Calculated properties

formula  symmetry  case  functional  result  lab value
Be₂MnNi  #225  -  r²SCAN  density 5.72 g/cm³; cohesive energy 4.17 eV/atom; states at Fermi level 0.34 per eV per atom  -
SiC₃H₉Cl  #11  -  r2SCAN+D4  density 1.17 g/cm³; energy above competing phases 10 meV/atom  -
ClO₄Rb  #121  -  rev-vdW-DF2  density 2.66 g/cm³  ClO4Rb (Pnma): density 3.01 g/cm³
I₈Na₆Pd  #139  no spin  r2SCAN+rVV10  density 4.19 g/cm³; cohesive energy 2.72 eV/atom  -
B₇BeMn₈O₃₂Pb₈  #1  -  r2SCAN+U  density 6.47 g/cm³; energy above competing phases 12 meV/atom  -
BCoF₇  #35  -  r2SCAN+U  density 2.58 g/cm³; energy above competing phases 65 meV/atom  -
Sr2PtSi3  Fmmm  -  r²SCAN  density 5.45 g/cm³; energy above competing phases -57 meV/atom; cohesive energy 4.70 eV/atom; states at Fermi level 0.35 per eV per atom  -
Cl₆CuNiRb₂  #139  -  r2SCAN+rVV10  density 3.67 g/cm³; energy above competing phases 29 meV/atom; cohesive energy 3.37 eV/atom  -
B₄C₄Ta₅Zr  #166  -  r²SCAN  density 12.30 g/cm³; energy above competing phases 10 meV/atom; cohesive energy 7.96 eV/atom; states at Fermi level 0.27 per eV per atom  -
ThNTe2  Cmcm  -  r2SCAN+rVV10  density 7.95 g/cm³; energy above competing phases 90 meV/atom; cohesive energy 5.27 eV/atom; states at Fermi level 0.21 per eV per atom  -
LaNaO₆V₂  #99  -  r2SCAN+U  density 5.35 g/cm³; energy above competing phases 40 meV/atom; states at Fermi level 0.11 per eV per atom  -
FOV  #31  -  PBE+U  density 4.17 g/cm³  FOV (rutile, P42/mnm): density 4.41 g/cm³ (X-ray density, X-ray cell)
CsGaF3  Fm-3m  -  r2SCAN+rVV10  density 4.93 g/cm³; energy above competing phases 86 meV/atom; cohesive energy 4.10 eV/atom  -
K₂Mn₃Te₄  #72  -  r²SCAN  density 4.28 g/cm³; cohesive energy 3.19 eV/atom  -
N₂TaW₂  #194  -  r²SCAN  density 16.54 g/cm³; energy above competing phases 77 meV/atom; cohesive energy 7.36 eV/atom; states at Fermi level 0.34 per eV per atom  -
FeO₄VZn  #74  -  r2SCAN+U  density 5.25 g/cm³; energy above competing phases -4 meV/atom  -
Mn2Pd5Ge  P4/mmm  -  GGA-PBE  density 9.88 g/cm³; energy above competing phases 56 meV/atom; cohesive energy 4.08 eV/atom; states at Fermi level 0.33 per eV per atom  -
Co₂HMnTi  #71  -  r²SCAN  density 6.92 g/cm³; cohesive energy 4.26 eV/atom; states at Fermi level 0.27 per eV per atom  -
LaFe4Si12  Im-3  -  r²SCAN  density 4.06 g/cm³; energy above competing phases 378 meV/atom; cohesive energy 4.57 eV/atom; states at Fermi level 0.27 per eV per atom  -
GdScSi₂  #31  -  GGA-PBE  density 5.31 g/cm³; energy above competing phases 27 meV/atom; cohesive energy 5.03 eV/atom; states at Fermi level 0.44 per eV per atom  -
ErPdSn  #189  -  GGA-PBE  density 10.04 g/cm³; states at Fermi level 0.41 per eV per atom  -
Cr₂MnN  #20  no spin  r²SCAN  density 7.32 g/cm³; cohesive energy 3.75 eV/atom; states at Fermi level 1.188 per eV per atom  -
Rb5(ClO4)Cl4  C2/m  -  r2SCAN+rVV10  density 3.30 g/cm³; energy above competing phases 36 meV/atom; cohesive energy 3.19 eV/atom  -
BrFMg  #59  -  r2SCAN+rVV10  density 3.53 g/cm³; energy above competing phases 128 meV/atom; cohesive energy 4.06 eV/atom  -